Computed values

When interstitial H in amorphous In-Al oxide (In:Al = 2:1) is calculated with DFT-r2SCAN (remark: a learned potential made the glass; probably too shallow; leaves out levels buried in the valence band), the std. dev. over sites of the occupied H KS level, charge -1 is 0.18 eV. We ran DFT-HSE06 on hydrogen interstitial defect in amorphous In-Mg-Zn oxide of metal composition In:Mg:Zn = 3:1:2 (remark: a learned potential made the glass; probably too shallow; leaves out levels buried in the valence band) and found that its std. dev. over sites of the occupied H KS level, charge -1 is 0.13 eV.